Computed values

Task: estimate the r2SCAN result for a Zn atom (bonded to 4 O; 3.57 Å from the defect) at an O vacancy (charge 0; the missing O was bonded to 1 Ga and 2 Zn; nearest metals Zn at 1.8 Å, Zn at 2.4 Å, Ga at 3.5 Å, Zn at 3.6 Å and Zn at 3.6 Å) in amorphous InGaZnO4 (remark: not checked against measurements; a learned potential made the glass; it may ionize in a larger cell; includes a lasting rearrangement of the glass; with the core hole its sign may differ).
Answer: initial-state chemical shift of the Zn 1s binding energy from its mean in the defect-free film -0.14 eV and Zn 1s binding energy shift in the initial-state approximation, relative to the same atom without the defect -0.41 eV